First-principles data

1. gaseous Ga(O)Me, name: methyloxogallium: ωB97X-D3(BJ) net Hirshfeld charge on the Ga atom 0.58 e, net Hirshfeld charge on the O atom -0.54 e, Hirshfeld charge on the CH₃ ligand -0.04 e
2. the reaction Ti(C6H6)* → Ti* + C6H6* on Al-terminated Al3Ti(110): r2SCAN+rVV10//rev-vdW-DF2 (remark: the same calculation in rev-vdW-DF2 missed its lab check; the saddle has no imaginary mode on a rigid slab) activation energy (Ea) relative to the adsorbed reactant state 2.24 eV
3. CF4 on α-cristobalite SiO2(101) with 4.9 Si-CH3/nm², associative (non-dissociative) adsorption at 0.61 nm⁻²: rev-vdW-DF2//r2SCAN+rVV10 (remark: not checked against measurements) adsorption energy, negative when adsorption is favourable -0.13 eV
4. HfO2 in Pca21, F on O's site next to Si on Hf's site, in its lowest form at each charge: r²SCAN (remark: its two charges lie on unlike sites or axes; not checked against measurements) (+1/−1) defect level above the top of the valence band 4.23 eV, pressure coefficient of the (+1/-1) transition level relative to the valence band maximum 15 meV/GPa, pressure coefficient of the depth of the (+1/-1) charge transition level below the conduction band edge -4 meV/GPa
5. the gas-phase dissociative ionization e⁻ + Zr(MeCp) → Zr + MeCp⁺ + 2 e⁻: r2SCAN-D4//ωB97X-D3(BJ) (remark: not checked against measurements; a ground state's spin is unsure; an atom's spin-orbit lowering may be too small) Eth (thermochemical, 0 K) 12.04 eV
6. organosilicate glass (SiCOH) with 25% of the bridging O atoms replaced by CH2 (Si32C16O48H32 supercell), reaction Si-O + NH3 → Si-NH2 + H-O of one molecule with one Si-O bond, scission of one 1.62 Å bond chosen for its low-energy product, with 4 O around the attacked silicon and 2 Si subtending 131° at the leaving oxygen: transition-state theory on r2SCAN+rVV10 (remark: not checked against measurements; the glass is a bond-switching model; may be several orders of magnitude too high; no tunnelling or back reaction) log10 of the rate constant in s⁻¹ from the pre-reaction complex at 25 °C -38.3, log10 per-bond rate (s⁻¹, equilibrated with 1 bar of gas, 25 °C) -38.3
7. interstitial oxygen impurity at the asymmetric Σ75 (3 -4 0)/(2 -11 10) grain boundary with 52.2° misorientation in RuAl (CsCl structure), site ranked 2 of 127 by stability with a machine-learned interatomic potential (1 = most stable), 0.75 solute atoms/nm²: r²SCAN (remark: it moved off that site as it relaxed) minimum O–Al separation 1.78 Å, Bader charge qB of the O impurity -1.50 e, volume of the O solute's Voronoi cell 11.8 Å³
8. In_Si in NiSi2(111) (Si termination, depth 1.4 Å): RPBE on rescaled rev-vdW-DF2 geometries (remark: the same calculation in rev-vdW-DF2 missed its lab check on pure metals; metastable, as the impurity lies lower away from the site) substitution energy of In for Si (In referenced to gas-phase InH3 minus 3/2 H2, Si to solid Si) -0.35 eV, segregation energy ΔE_seg referenced to a like site 4.6 Å beneath the surface (negative values favour this site) 0.39 eV
9. gaseous Hf(EtCp)(NMe2)⁻, doublet, anion of: (dimethylamido)(ethylcyclopentadienyl)hafnium: PBE0-D3(BJ)//ωB97X-D3(BJ) ΔE_elec (quartet − doublet) 0.23 eV
10. gaseous Ni(CO)2(PH3), name: dicarbonyl(phosphine)nickel: ωB97M-V//ωB97X-D3(BJ) (remark: not checked against measurements) electron affinity (adiabatic) 0.42 eV, anion vertical detachment energy 0.55 eV
11. the gas-phase dissociation TiFCl3⁺ → TiCl3⁺ + F: ωB97M-V//ωB97X-D3(BJ) (remark: not checked against measurements) ΔE of dissociation at 0 K 2.99 eV
12. additional N atom in a-Ti42Si8N50, single-cell value, strongest binding site, Ti neighbor distances 2.00/2.02/2.05/2.12 Å, w/o ZPE: RPBE on rescaled r2SCAN geometries (remark: not checked against measurements; the glass itself settled at a site, which makes this unsure; a most stable site has a host atom moved to another place, and a lower one may have been missed; a learned potential made the glass) absorption energy per atom at the most stable site relative to N2 gas -1.56 eV
13. bare Si(100), with buckled dimers (p(2×2)) versus dried amorphous SiO2, with strained, exposed Si and 1.4 free OH per nm², initial uptake of B2H6 with no inhibitor, precursor at 10 Pa: transition-state theory on r2SCAN+rVV10 (no better than guessing on published processes) (remark: this method missed its lab check on sticking probabilities; first steps on ideal surfaces, not a film's selectivity; one patch of a glass that a learned potential made; the slab has a lower form; this approach missed its lab check on selectivity; uptake on bare Si may be too low) log10 of the uptake rate on bare Si over that on dried SiO2 (400 °C) 3.9
14. InGaZnO4 in the amorphous phase, Ga atom (bonded to 4 O; 3.41 Å from the defect) at an O vacancy (charge +2; the missing O was bonded to 1 In, 1 Ga and 1 Zn; nearest metals Zn at 2.0 Å, Ga at 2.3 Å, In at 2.5 Å, Ga at 3.1 Å and Ga at 3.3 Å): LAK on r2SCAN geometries (remark: such values missed their lab check; a learned potential made the glass) ⁷¹Ga quadrupole coupling C_Q (eQV_zz/h) 17.6 MHz
15. TaBr5(a) + Al(a) → TaBr4(a) + AlBr(a) on Al3Ta(110) (Al-terminated): optB88-vdW//rev-vdW-DF2 (remark: the same calculation in rev-vdW-DF2 missed its lab check; the saddle has no imaginary mode on a rigid slab; a lower path, on which other bonds change too, may exist; further bonds break past the saddle) transition-state energy relative to the separately adsorbed reactants 0.61 eV
16. a free-standing (010) film of 6 cation layers cut from monoclinic (P21/c) Hf0.5Zr0.5O2, Hf and Zr in alternate planes, with 2 × (O replaced by 2 F) on each face per 27 Å² cell: LDA on r2SCAN+rVV10 geometries (remark: not checked against measurements) specific surface energy (mean of both faces, relative to the crystal and free HF and H2O at 0 K) -1.1 J/m², E − E_ref (ref.: bulk monoclinic P21/c with isolated HF and H2O at 0 K) -313.5 meV per cation, reaction energy ΔEr of the pristine film with HF, releasing H2O, per O replaced by 2 F (negative if favourable) -2.306 eV, unsigned vacuum potential jump ΔV_vac between opposite faces 0.00 eV
17. YCo2Si2 in I4/mmm, (110) single crystal, in-plane transport perpendicular to [1-10], fully diffuse surface scattering (p = 0): r2SCAN + a Boltzmann size-effect model (remark: not checked against measurements; its bulk resistivity comes from a calculation that missed its lab check) line resistivity at 295 K (5 nm CD, aspect ratio 1) 22.8 μΩ cm, line resistivity at 295 K (10 nm CD, aspect ratio 1) 15.4 μΩ cm, line resistivity at 295 K (20 nm CD, aspect ratio 1) 11.5 μΩ cm
18. wurtzite AlN with Lu on 8.33% of the cation sites, stress-free, one quasi-random Al44Lu4N48 cell, uniform polarization reversal through the layered hexagonal structure: PBEsol (remark: not checked against measurements) transition-state energy for polarization switching, relative to the initial polar state 170.0 meV per formula unit, energy difference between the reversed and initial states at fixed dopant positions 0.2 meV per formula unit, Ps along c (ΔP/2) 127.1 μC/cm²
19. GeO2 glass, reaction Ge-O + H2O → Ge-OH + H-O of one molecule with one Ge-O bond, one 1.76 Å bond taken as typical, in a 126° Ge–O–Ge linkage with 4 O on the attacked Ge and 2 Ge on the leaving-group O, on reaching the transition state: r2SCAN+rVV10 (remark: a learned potential made the glass; the highest of 2 saddles) Bader effective charge of the Ge being attacked 2.49 e, Bader charge of the leaving oxygen -1.26 e, Bader charge of the oxygen from the molecule -1.26 e, partial charge (Bader) on the transferred H 0.63 e
20. Na3Pt4Ge4 in I-43m, cell and coordinates from the r²SCAN meta-GGA: LAK + Boltzmann transport with a constant mean free path (remark: not checked against measurements) [ρ(B) − ρ(0)]/ρ(0) (orbital, B ⊥ J, mean of three axes, Bλ = 100 T nm) 2.3 %, [ρ(B) − ρ(0)]/ρ(0) (orbital, B ⊥ J, mean of three axes, Bλ = 1000 T nm) 33 %, ordinary (orbital) longitudinal magnetoresistance averaged over three axes at a field–mean-free-path product of 100 T nm 1.4 %, ordinary (orbital) longitudinal magnetoresistance averaged over three axes at a field–mean-free-path product of 1000 T nm 17 %
21. thermal ALD of Ru on Ru(0001) using sequential pulses of Ru(TMM)(CO)3, O2 and NH3, doses: 10 Pa for 2 s then 100 Pa for 10 s then 100 Pa for 10 s, with 5 s purges, tmm: trimethylenemethane: a mean-field microkinetic model on optB88-vdW//rev-vdW-DF2 (worse than guessing on published processes) (remark: this model missed its lab check; the model has no sink for the precursor's carbon, so any that stays limits growth; no sign that the precursor is stable) high-temperature end of the ALD window for a scan from 50 to 400 °C 350 °C
22. SiH3N(CH3)2* → SiH2N(CH3)2* + H* on C49 TiSi2(021) (Si-terminated, a < c < b setting): rev-vdW-DF2 (remark: the surface itself rearranges) silicon-hydrogen distance in the activated complex (bond being broken) 2.10 Å, magnitude of the TS imaginary frequency with the slab atoms held fixed 377 cm-1, net QTAIM charge on the adsorbate in the transition state -1.03 e, E_ZPE(TS) − E_ZPE(IS) -0.06 eV
23. CH3NH* → CH3* + NH* on Si-terminated PtSi(011) (b < a < c): harmonic transition-state theory on rev-vdW-DF2 (remark: this method missed its lab check on barriers; the surface itself rearranges) 300 °C reverse rate constant per site at unit coverages, log10(k/s⁻¹) -10.6
24. bare W(110) surface, tetraisopropoxohafnium adsorbed on a full inhibitor layer of acetic acid (bound by AcOH → C2H3O2* + ½ H2; 7.4 per nm²), 1.48 nm² surface unit cell, gas-phase pressure of 10 Pa: transition-state theory on r2SCAN+rVV10 (remark: not checked against measurements; with estimated vibrations) log10 of the equilibrium site occupancy (fraction of sites) by the intact molecule at 250 °C, neglecting reactions -8.2
25. slab model of the orthorhombic Pca21 ZrO2 (111) surface (free-standing, 8 cation layers), polar axis: c, in-plane lattice: relaxed, reference area: as cut, adsorbates: none: PBEsol on r2SCAN+rVV10 geometries (remark: not checked against measurements) relative energy of the parent bulk polymorph, referenced to bulk monoclinic P21/c 52.3 meV per cation, electron potential energy in vacuum outside the positive polar surface minus that outside the negative one -2.45 eV
26. adsorbed CH3C(CH)NC(CH3)O on Cu(111): rev-vdW-DF2 shortest C–Cu bond length between adsorbate and surface 1.98 Å, shortest N–Cu bond length between adsorbate and surface 2.00 Å, shortest O–Cu bond length between adsorbate and surface 2.01 Å, longest C-C bond length in the adsorbate 1.51 Å, longest intra-adsorbate C-N bond length 1.39 Å, C–O bond distance in the adsorbate 1.27 Å
27. In2O3 in the amorphous phase, O atom (bonded to 3 In at 2.10 to 2.19 Å), sample 4, generated by quenching, no defect introduced: r2SCAN with semicore states (remark: such values missed their lab check; a learned potential made the glass) ¹⁷O quadrupolar coupling constant C_Q 4.60 MHz
28. MgO in Fm-3m, Pt on Mg's site, with the pure elements as reservoirs: r2SCAN with HSE06 band edges (remark: not checked against measurements) formation energy ΔEf with the Fermi level at the center of the bandgap 7.46 eV, lowest-formation-energy charge state at midgap 1 e
29. clean GaAs(001) beta2(2x4), reaction 2 P (top layer) → P2(g) + a dimer vacancy (desorption of a group V dimer) at the two atoms of one dimer (bare P and bare P), top dimer, 2.55 nm² surface cell: r2SCAN+rVV10 (remark: not checked against measurements; a lower path may exist; no saddle was found) activation barrier 3.21 eV
30. gas-phase reaction Pt(iPr-amd)2 + H2O → Pt(OH)(iPr-amd) + HiPr-amd, iPr-amd: N,N'-diisopropylacetamidinato: transition-state theory on r2SCAN-D4//PBE0-D3(BJ) (remark: not checked against measurements; the saddle lies below the separated products; the barrier from the reactants' complex may be much higher) log10(k_obs/s⁻¹) under pseudo-first-order conditions, 100 Pa co-reactant, 200 °C -4.5, log10(k_obs/s⁻¹) under pseudo-first-order conditions, 100 Pa co-reactant, 300 °C -3.4, log10(k_obs/s⁻¹) under pseudo-first-order conditions, 100 Pa co-reactant, 400 °C -2.7
31. reaction ZrCp2* → Zr(cyclo[CCHCHCHCH])(Cp)* + H* on Si-terminated ZrSi2(021) (axes c < a < b): harmonic transition-state theory on rev-vdW-DF2 (remark: this method missed its lab check on barriers) base-10 logarithm of the forward reaction rate constant in s⁻¹ at 200 °C 9.4, base-10 logarithm of the forward reaction rate constant in s⁻¹ at 300 °C 10.1, base-10 logarithm of the forward reaction rate constant in s⁻¹ at 400 °C 10.5, 300 °C reverse rate constant per site at unit coverages, log10(k/s⁻¹) -1.0
32. amorphous In-Ga-Zn-O (In:Ga:Zn = 10:1:1), O atom (bonded to 4 In at 2.11 to 2.30 Å) (the lower in coupling of 2 such), sample 3, generated by quenching, no defect introduced: r2SCAN with semicore states (remark: such values missed their lab check; a learned potential made the glass) ¹⁷O quadrupolar coupling constant C_Q 1.22 MHz